First-principles data

We ran DFT-r2SCAN on Zn-site Ni (NiZn) in La3Pt4Zn4 in #12 (substituted fraction x = 1/12) and found that its lattice parameter a is 8.521 Å, its b is 14.42 Å, its c lattice constant is 4.153 Å, its average of the 10 shortest interatomic distances from the doping site is 2.859 Å and its volume change per atom is -0.787 %.
We ran DFT-r2SCAN on Sb substituting for Bi (site 1 of 3) in AgBi3S5 in C2/m (1 in 18) and found that its lattice parameter a is 13.56 Å, its b is 4.036 Å, its c lattice constant is 16.55 Å, its average of the 6 shortest interatomic distances from the doping site is 2.822 Å and its volume change per atom is -0.259 %.
When BaMnFeP2 in #119 is calculated with DFT-r2SCAN, the lattice parameter a is 3.896 Å, the c lattice constant is 12.87 Å, the theoretical density is 5.271 g cm⁻³, the average nearest-neighbor distance ⟨d_NN⟩ is 2.543 Å and the minimum nearest-neighbour distance is 2.338 Å.
We ran r²SCAN+D3(BJ) on I substituting for Te in WMoS3Te in R3m (1 in 4) and found that its lattice parameter a is 3.247 Å, its c lattice constant is 38.54 Å, its average of the 3 shortest interatomic distances from the doping site is 2.788 Å and its volume change per atom is 0.132 %.
We ran DFT-r2SCAN on Te-site Sb (SbTe) in KYTe2 in #166 (substituted fraction x = 1/14) and found that its lattice parameter a is 4.471 Å, its c lattice constant is 24.73 Å, its average of the 6 shortest interatomic distances from the doping site is 3.290 Å and its volume change per atom is -0.071 %.
We ran DFT-r2SCAN on Ge-site As (AsGe) (next to 1 Ge, 1 Si and 2 Sn) in ordered Sn0.3Ge0.3Si0.4 in #8 (substituted fraction x = 1/9) and found that its lattice parameter a is 13.69 Å, its b is 4.149 Å, its c lattice constant is 10.10 Å, its average of the 4 shortest interatomic distances from the doping site is 2.575 Å and its volume change per atom is 0.254 %.
When Mg-site Ag (AgMg) (site 1 of 2) in Mg2HgTe3 in #9 (doped with 8.33% silver) is calculated with DFT-r2SCAN, the lattice parameter a is 7.928 Å, the b is 13.77 Å, the c lattice constant is 7.963 Å, the average of the 4 shortest interatomic distances from the doping site is 2.778 Å and the volume change per atom is -0.352 %.
When As substituting for N in UN2 in Fm-3m (1 in 32) is calculated with DFT-PBEsol, the lattice parameter a is 5.275 Å, the average of the 4 shortest interatomic distances from the doping site is 2.555 Å and the volume change per atom is 2.924 %.